Simulation summary

amorphous InGaZnO4, Zn atom (bonded to 4 O; to 5 O without the defect; 2.32 Å from the defect) at an O vacancy (charge +2; the missing O was bonded to 1 Ga and 3 Zn; nearest metals Zn at 2.1 Å, Zn at 2.1 Å, Ga at 2.1 Å, Zn at 2.3 Å and Ga at 3.1 Å); r2SCAN (remark: such values missed their lab check; a learned potential made the glass); quadrupole coupling C_Q of ⁶⁷Zn -31.0 MHz; field-gradient asymmetry η 0.84